DFT results

## InGaZnO$_{4}$ in a low-density amorphous state at 5.53 g/cm³, O atom (bonded to 1 In, 1 Ga and 1 Zn; 3.69 Å from the defect) at interstitial H (charge -1; as a hydroxyl; nearest metals Ga at 2.4 Å, Zn at 2.5 Å, Ga at 2.7 Å, In at 2.9 Å and Zn at 3.0 Å)
HSE06 on r2SCAN geometries results
remark: such values missed their lab check; a learned potential made the glass; metals trap two of the electrons, and in HSE06 such forms are almost never as stable as charge +1; includes a lasting rearrangement of the glass
NQCC C_Q for ¹⁷O: 5.10 MHz